Simulation summary

reactant complex of the gas-phase reaction Mo(cyclo[CH2CHCHCHCHCHCH])(CO)2 + SiH3NHSiH3 → MoH(cyclo[CH2CHCHCHCHCHCH])(N(SiH3)2)(CO)2, singlet; second reactant: a molecular model of an imide bridge; surface modeled: silicon nitride | PW6B95-D3(BJ)//ωB97X-D3(BJ) (remark: not checked against measurements) | enthalpy at 298 K relative to the separated reactants: -109.7 kJ/mol
bare (0001) face of cobalt, reaction Ru(dmbd)(CO)3 → C9H9O3Ru* + H* (by C-H scission; Ru(dmbd)(CO)3 = tricarbonyl(2,3-dimethylbutadiene)ruthenium), lateral cell area 0.84 nm², under 10 Pa of gas | transition-state theory on rev-vdW-DF2//r²SCAN+rVV10 (remark: this method missed its lab check on sticking probabilities; crowded by its periodic images; with estimated vibrations) | Arrhenius activation energy of the reaction from the adsorbed state (250 °C): 0.47 eV | log10 of the rate constant of the reaction from the adsorbed state in s⁻¹ (250 °C): 8.8 | log10 of the reverse rate constant in s⁻¹ (250 °C): 7.7 | log10 of the reaction probability per collision (250 °C): 0.0
amorphous multicomponent oxide with In, Ga and Zn cations in a mole ratio of 2:1:2, Zn atom (bonded to 4 O at 1.89 to 1.99 Å), undefected host, quenched structure no. 4 | r²SCAN with semicore states (remark: such values missed their lab check; a learned potential made the glass) | quadrupole coupling C_Q of ⁶⁷Zn: 21.8 MHz
near-interfacial (V_O + N) defect in the a-Al$_{2}$O$_{3}$/bixbyite In$_{2}$O$_{3}$(001) heterostructure, 7.3 Å from interface 1, on the bixbyite In$_{2}$O$_{3}$ side | hybrid DFT (HSE06) (remark: one site in one model) | net spin moment (charge state 0): 1 μB | length of the N atom's shortest bond, to In (charge state 0): 2.126 Å | intrinsic atomic orbital (IAO) charge of the N atom (charge state 0): -0.69 e | largest Hirshfeld spin of one atom, on N (charge state 0): 0.74 μB